First-principles data

[DFT-r2SCAN] amorphous gallium-zinc oxide (1:2 Ga:Zn), O atom (bonded to 1 Ga and 2 Zn at 1.82 to 1.92 Å), pristine, quenched model 4 (remark: such values missed their lab check; a learned potential made the glass): quadrupole coupling C_Q of ¹⁷O = 5.64 MHz, field-gradient asymmetry η = 0.27